Computed values

| formula | symmetry | functional | volume [Å3/atom] |
|---|---|---|---|
| Ba4 N1 Zn1 | I4<sub>1</sub>/a | DFT-r2SCAN | 42.5 |
| TlAgNpBr6 | P-31c | r2SCAN+U | 36.7 |
| Ga2 O1 Sc4 | P2<sub>1</sub>/m | DFT-r2SCAN | 19.3 |
| Cu1 Ir3 La6 | P2<sub>1</sub>/m | DFT-r2SCAN | 29.7 |
| Br1 Cl2 Sc1 Y1 | C2/m | r2SCAN+rVV10 | 26.9 |
| Au1 Pd1 | P2/m | DFT-r2SCAN | 16.2 |
| Cu1 Pt1 Zn2 | Pmmn | DFT-r2SCAN | 13.4 |
| Se1 Sn3 Te2 | C2/c | r2SCAN+rVV10 | 30.0 |